Computed values

1. Mo₂Al₂CrC₅ in R3m: SevenNet-0 (machine-learned potential) lowest optical phonon at the zone centre (negative if imaginary) -44.39 cm⁻¹